Computed values

We ran hybrid DFT (HSE06) on double perovskite La₂CoFeO₆ [R3̄] and found that its sizes of the largest moments within atomic spheres (Fe) is 3.97 μB and its sizes of the largest moments within atomic spheres (Co) is 0.16 μB. We ran hybrid DFT (HSE06) on BaBiTeO₆ [P312] and found that its sizes of the largest moments within atomic spheres (Bi) is 0.14 μB and its sizes of the largest moments within atomic spheres (O) is 0.13 μB. We ran hybrid DFT (HSE06) on NiSBr [Pmmn] and found that its sizes of the largest moments within atomic spheres (Ni) is 0.89 μB and its sizes of the largest moments within atomic spheres (S) is 0.10 μB. When Rb₃Ce₃CdS₈ [R3̄m] is calculated with hybrid DFT (HSE06), the sizes of the largest moments within atomic spheres (Ce) is 0.97 μB. When Rb₂WBr₄F₂ [C2/m] is calculated with hybrid DFT (HSE06), the sizes of the largest moments within atomic spheres (W) is 0.85 μB. We ran hybrid DFT (HSE06) on Mg₂MnI₆ [P3̄1m] and found that its sizes of the largest moments within atomic spheres (Mn) is 4.63 μB. When LiU₃O₈ [Amm2] is calculated with hybrid DFT (HSE06), the sizes of the largest moments within atomic spheres (U) is 0.89 μB. We ran hybrid DFT (HSE06) on Fe(NH₃)₂PO₄ [P2₁/c] and found that its sizes of the largest moments within atomic spheres (Fe) is 4.07 μB. When Ba₂Mn₂TiSi₂O₉(PO₄) [P1̄] is calculated with hybrid DFT (HSE06), the sizes of the largest moments within atomic spheres (Mn) is 4.09 μB. We ran hybrid DFT (HSE06) on La₄Ni₃FeO₁₂ [P1̄] and found that its sizes of the largest moments within atomic spheres (Fe) is 3.72 μB and its sizes of the largest moments within atomic spheres (Ni) is 1.42 μB. When SnVBr₄ [P2/m] is calculated with hybrid DFT (HSE06), the sizes of the largest moments within atomic spheres (V) is 2.62 μB. When Ni₂Mn₃Nb(PO₄)₆ [P1] is calculated with hybrid DFT (HSE06), the sizes of the largest moments within atomic spheres (Mn) is 3.30 μB and the sizes of the largest moments within atomic spheres (Ni) is 1.77 μB. When MnF₃ [P2₁/c] is calculated with hybrid DFT (HSE06), the sizes of the largest moments within atomic spheres (Mn) is 3.29 μB. Experiment gives MnF3 (monoclinic, C2/c) an ordered moment of 4 μB (for Mn, neutron diffraction). We ran hybrid DFT (HSE06) on CaZnMnF6 [P-31c] and found that its sizes of the largest moments within atomic spheres (Mn) is 4.32 μB. When PbFe₂(P₂O₇)₂ [P1̄] is calculated with hybrid DFT (HSE06), the sizes of the largest moments within atomic spheres (Fe) is 4.10 μB. When K3Mg2NiF9 [P-3m1] is calculated with hybrid DFT (HSE06), the sizes of the largest moments within atomic spheres (Ni) is 1.77 μB. When KAgPO₄ [Pna2₁] is calculated with hybrid DFT (HSE06), the sizes of the largest moments within atomic spheres (Ag) is 0.43 μB. We ran hybrid DFT (HSE06) on KHg₂MnBr₈ [P1̄] and found that its sizes of the largest moments within atomic spheres (Mn) is 3.95 μB. When TlFe₂SnCl₈ [P1] is calculated with hybrid DFT (HSE06), the sizes of the largest moments within atomic spheres (Fe) is 3.91 μB and the sizes of the largest moments within atomic spheres (Cl) is 0.16 μB. When NaCoGaF₆ [P3̄1c] is calculated with hybrid DFT (HSE06), the sizes of the largest moments within atomic spheres (Co) is 2.66 μB. We ran hybrid DFT (HSE06) on FeTeBr₇ [P1] and found that its sizes of the largest moments within atomic spheres (Fe) is 3.90 μB and its sizes of the largest moments within atomic spheres (Br) is 0.18 μB. We ran hybrid DFT (HSE06) on Na₃Sc₃IrO₈ [R3̄m] and found that its sizes of the largest moments within atomic spheres (Ir) is 0.53 μB. When CdWF₆ [C2/m] is calculated with hybrid DFT (HSE06), the sizes of the largest moments within atomic spheres (W) is 0.91 μB. We ran hybrid DFT (HSE06) on Cr₂SnGeO₈ [C2/m] and found that its sizes of the largest moments within atomic spheres (Cr) is 1.75 μB. We ran hybrid DFT (HSE06) on V₂O₂(AsO₄) [P2₁2₁2₁] and found that its sizes of the largest moments within atomic spheres (V) is 1.46 μB and its sizes of the largest moments within atomic spheres (O) is 0.14 μB. When Fe3(PO4)2·4H2O [P21/c] is calculated with hybrid DFT (HSE06), the sizes of the largest moments within atomic spheres (Fe) is 3.48 μB. In experiments on it, the ordered moment is 4.6 μB (for Fe, neutron diffraction). We ran hybrid DFT (HSE06) on CuAsF5 [C2/c] and found that its sizes of the largest moments within atomic spheres (Cu) is 0.81 μB. When Tl₂NiI₄Br₂ [C2/m] is calculated with hybrid DFT (HSE06), the sizes of the largest moments within atomic spheres (Ni) is 1.57 μB. We ran hybrid DFT (HSE06) on Na4Sc3RuO8 [R-3m] and found that its sizes of the largest moments within atomic spheres (Ru) is 0.69 μB. When NaSrCrF6 [P21/c] is calculated with hybrid DFT (HSE06), the sizes of the largest moments within atomic spheres (Cr) is 2.40 μB. When CsSrCrF₆ [Imma] is calculated with hybrid DFT (HSE06), the sizes of the largest moments within atomic spheres (Cr) is 2.42 μB. When C₁₄H₂₈CoN₂O₁₂ [P1̄] is calculated with hybrid DFT (HSE06), the sizes of the largest moments within atomic spheres (Co) is 2.63 μB.